DFT results

At the HSE06 hybrid DFT level, Ru₂GeSn (No. 123) shows a calculated band gap of 0.00 eV.

At the r2SCAN meta-GGA level, the (100) surface plane of ErSF (No. 129) (3.7 Å film) (remark: not the ground state) shows a surface energy of -0.07 J/m².

As measured, undoped Ta2O5 (phase not stated) has a band gap of 4.2 eV (300 K). At the r2SCAN meta-GGA level, vanadium on the Ta site in Ta₂O₅ (tantalum oxide) (No. 59) (12.5% V) shows a calculated widest gap near the Fermi level of 1.902 eV and a calculated gap between filled and empty levels of 1.902 eV.

At the DFT (PBEsol) level, intermetallic La₂CeIn₂ (No. 71) shows an energy of formation of -0.32 eV per atom.

According to AM05, a neutral Po interstitial in NiPo (P63/mmc) (32-atom cell) has a density of states within about 0.4 eV of the Fermi level of 0.676 states/eV per atom.

As measured, bulk Cu0.75Ni0.25 (alloy, Fm-3m) has a band gap of 0 eV (metallic, no gap). At the HISS level, the (110) surface plane of intermetallic NiCu₃ (No. 123) (8.8 Å film) shows a calculated band gap of 0.00 eV.

At the r2SCAN meta-GGA level, In₆Ga₆As₁₁P (No. 38) shows an energy of formation of -0.33 eV per atom.

According to mTASK, a 2D sheet of In₂Te₅ (indium telluride) (No. 12) (2 layers) has an ionization potential of 5.07 eV.

At the DFT (PBEsol) level, Gd₂Co₂B₃C (No. 1) shows a volume of 12.9 Å³ per atom.

According to MS-B86bl, MoPt₂Se₅Te (No. 8) (remark: doubtful: it includes the strain energy of another functional's geometry) has an energy of formation of -0.25 eV per atom.

According to DFT (PBEsol), Cd substituting for W (6-fold site) in La2W2O9 (P-1) (1 in 4) has a calculated gap between filled and empty levels of 0.077 eV.

According to HSE03+SOC, the (100) surface plane of intermetallic Ca₂CdBi₂ (No. 36) (4.7 Å film) has an electron affinity of 3.68 eV.